Calculations on the reaction Hf* + 4 F* + 4 Hhfac(g) → Hf(hfac)4(g) + 4 HF(g) at the added Hf atom (originally bonded to 6 F) on (100) HfF4 with one additional HfF4 unit (surface unit cell of 1.52 nm²) with r²SCAN+rVV10 (remark: this method missed its lab check on which materials etch) yield a ΔE_rxn per atom removed (overall reaction) of 1.39 eV.
Calculations on the reaction Zr* + 4 F* + 4 HCOOH(g) → Zr vacancy + Zr(HCOO)4(g) + 4 HF(g) at a top Zr atom (originally bonded to already come out onto the surface, 6.4 Å from its site, and has 6 F) on fluorinated monoclinic ZrO2(-111), with 18.0 F per nm² (in a rebuilt form of the surface, 1.33 nm² cell) with ωB97M-V//r²SCAN+rVV10 (remark: r2SCAN+rVV10 missed its lab check on which materials etch; the surface has many rebuilt forms, and lower ones may exist; the surface is metastable, as it has a lower form) yield a ΔE_rxn per atom removed (overall reaction) of 3.22 eV.
With r²SCAN+rVV10, we obtain for the etch reaction HfF4(s) + H(Me2amd)(g) → HfF3(Me2amd)(g) + HF(g) (Me2amd = N,N'-dimethylacetamidinate) of HfF4(s) [C2/c] a ΔE_rxn per atom removed (overall reaction) of 2.92 eV.
Calculations on the etch reaction NiO(s) + 2 H(Me2amd)(g) → Ni(Me2amd)2(g) + H2O(g) (Me2amd = N,N'-dimethylacetamidinate) of NiO(s) [Fm-3m] with rev-vdW-DF2//r²SCAN+rVV10 (remark: only r2SCAN+rVV10 has a lab check's verdict) yield a ΔE_rxn per atom removed (overall reaction) of 0.43 eV.
With ωB97M-V//r²SCAN+rVV10, we obtain for the reaction Hf* + 4 F* + 2 Sn(acac)2(g) → Hf vacancy + HfF2(acac)2(g) + 2 SnF(acac)(g) at a top Hf atom (originally bonded to 5 F and 1 O) on amorphous HfO2 with 6.7 F per nm² (1.19 nm² cell) (remark: r2SCAN+rVV10 missed its lab check on which materials etch; one patch of a glass that a learned potential made; the surface is metastable, as it has a lower form) a ΔE_rxn per atom removed (overall reaction) of 3.44 eV.
With HSE06-D3(BJ)//r²SCAN+rVV10, we obtain for the reaction Zr* + 4 F* + THF(g) → Zr vacancy + ZrF4(THF)(g) at a top Zr atom (originally bonded to 6 F) on β-ZrF4(100) slab (surface unit cell of 1.54 nm²) (remark: not checked against measurements) a ΔE_rxn per atom removed (overall reaction) of 2.17 eV.
With HSE06-D3(BJ)//r²SCAN+rVV10, we obtain for the etch reaction CoCl2(s) + 2 C2H6(g) → Co(C2H5)2(g) + 2 HCl(g) of CoCl2(s) [R-3m] (remark: only r2SCAN+rVV10 has a lab check's verdict; another spin state is close in energy) a ΔE_rxn per atom removed (overall reaction) of 6.59 eV.
With HSE06-D3(BJ)//r²SCAN+rVV10, we obtain for the reaction Al* + 3 F* + 2 HI(g) → Al vacancy + AlFI2(g) + 2 HF(g) at a top Al atom (originally bonded to 5 F) on α-AlF3(01-12), five-coordinated site (surface unit cell of 1.92 nm²) (remark: r2SCAN+rVV10 missed its lab check on which materials etch) a ΔE_rxn per atom removed (overall reaction) of 5.64 eV.
With RPBE//r²SCAN+rVV10, we obtain for the reaction Al* + 3 F* + 3 SiCl4(g) → Al vacancy + AlCl3(g) + 3 SiFCl3(g) at a top Al atom (originally bonded to 4 F and 2 O) on amorphous AlOF (in a rebuilt form of the surface, 1.39 nm² cell) (remark: r2SCAN+rVV10 missed its lab check on which materials etch; one site of one small amorphous model) a ΔE_rxn per atom removed (overall reaction) of 2.27 eV.
Calculations on the reaction Al* + 3 HCl(g) + 2 CO(g) → Al vacancy holding 3 H + AlCl3(CO)2(g) at a top Al atom (originally bonded to 3 O) on clean (0001) facet of α-Al2O3 (surface unit cell of 1.37 nm²) with rev-vdW-DF2//r²SCAN+rVV10 (remark: not checked against measurements; the last uptake includes an O atom's return to its site) yield a ΔE_rxn per atom removed (overall reaction) of -2.05 eV.
Calculations on the etch reaction LiF(s) + 2 PMe3(g) → LiF(PMe3)2(g) of LiF(s) [Fm-3m] with r²SCAN+rVV10 yield a ΔE_rxn per atom removed (overall reaction) of 1.59 eV.
With rev-vdW-DF2//r²SCAN+rVV10, we obtain for the etch reaction LaF3(s) + 2 CO(g) → LaF3(CO)2(g) of LaF3(s) [P-3c1] (remark: only r2SCAN+rVV10 has a lab check's verdict) a ΔE_rxn per atom removed (overall reaction) of 3.33 eV.
Calculations on the etch reaction InF3(s) + 2 H2(g) → InH2F(g) + 2 HF(g) of InF3(s) [R-3c] with r²SCAN+rVV10 yield a ΔE_rxn per atom removed (overall reaction) of 4.24 eV.
With ωB97M-V//r²SCAN+rVV10, we obtain for the reaction In* + 3 HCl(g) + 2 PEt3(g) → In vacancy holding 3 H + InCl3(PEt3)2(g) at a top In atom (originally bonded to 5 O) on adsorbate-free In2O3(111) (bixbyite) (surface unit cell of 1.78 nm²) (remark: not checked against measurements) a ΔE_rxn per atom removed (overall reaction) of -3.97 eV.
With HSE06-D3(BJ)//r²SCAN+rVV10, we obtain for the etch reaction MgCl2(s) + 2 HBr(g) → MgBr2(g) + 2 HCl(g) of MgCl2(s) [R-3m] (remark: only r2SCAN+rVV10 has a lab check's verdict) a ΔE_rxn per atom removed (overall reaction) of 2.56 eV.
With rev-vdW-DF2//r²SCAN+rVV10, we obtain for the etch reaction ZnO(s) + 2 CH3COOH(g) → Zn(CH3COO)2(g) + H2O(g) of bulk ZnO [P63mc] (remark: only r2SCAN+rVV10 has a lab check's verdict) a ΔE_rxn per atom removed (overall reaction) of 0.70 eV.